Computed values

With r2SCAN meta-GGA, we obtain for Na2GaAlSi2O8 in P-4 an εs of 5.4.

With r2SCAN meta-GGA, we obtain for lithium magnesium borate in P6_3/m, No. 176 an εs of 7.6.

Calculations on RbYMo2O8 in Pbcn, No. 60 with r2SCAN meta-GGA yield an εs of 9.4.

With r²SCAN+D4, we obtain for CdC2O4 in P21/c an εs of 6.8.

Calculations on KLiZnSe2 in I-4m2, No. 119 with r2SCAN meta-GGA yield an εs of 10.4.

Calculations on scandium trichloride in R-3, No. 148 with r2SCAN meta-GGA yield an εs of 6.2.

Calculations on KAuTe in Pmma, No. 51 with r²SCAN+rVV10 yield an εs of 11.6.

With r2SCAN meta-GGA, we obtain for GeNF in P2_13, No. 198 an εs of 8.6.